At the GGA-PBEsol level, NiCoAs (Pnma, #62) shows a DOS within ~0.4 eV of E_F of 0.614 states/eV per atom, an isotropic shear modulus μ (Hill approximation) of 59.80 GPa, a polycrystalline Young's modulus (Hill) of 163.3 GPa, a Poisson's ratio (Hill) of 0.365, a longitudinal sound speed in the polycrystalline material of 5.587 km s⁻¹ and a transverse acoustic velocity v_T in polycrystalline form of 2.573 km s⁻¹.

At the GGA-PBEsol level, La_Nb in Nb4O5 (P4_2/nmc, #137) (1 of 16 replaced) shows a DOS within ~0.4 eV of E_F of 0.337 states/eV per atom.